DFT results

a free-standing (100) film of 6 cation layers cut from monoclinic (P21/c) ZrO2 (with 2 NH3 taken up on each face per 28 Å² cell) was studied in r²SCAN+rVV10 (remark: not checked against measurements; sensitive to the arrangement of H; the k-mesh can miss a band edge), where its bulk-referenced electron affinity (average of the two surfaces) equals 0.35 eV. a free-standing brookite TiO2 nanosheet with (100) faces and 6 cation layers (indices referred to a 9.2 × 5.4 × 5.1 Å cell, in-plane lattice parameters optimized, as-cut areas used, clean surfaces) was studied in one-shot HSE06 on r²SCAN+rVV10 orbitals and geometries (remark: not checked against measurements; one-shot gaps come out too wide in this compound; the k-mesh can miss a band edge), where its bulk-referenced electron affinity (average of the two surfaces) equals 4.56 eV.